Crystal; Symmetry; Case; Method; Remark; Surface energy per unit area [J/m2]
Ag3Zn4Al4; P-1; (100) surface, 9.4 Å film; r2SCAN+SOC; doubtful: it includes the strain energy of another functional's geometry; 1.05
HfZrMoIr; F-43m; (110) surface, 4.6 Å film; HSEsol+SOC; doubtful: it includes the strain energy of another functional's geometry; 2.54
ScCoBN(100) surface; P4/nmm; 6.6 Å film; DFT (LDA); doubtful: it includes the strain energy of another functional's geometry; 2.80
Au4Ag(110) surface; C2/m; 6.9 Å film; r2SCAN+SOC; doubtful: it includes the strain energy of another functional's geometry; 1.18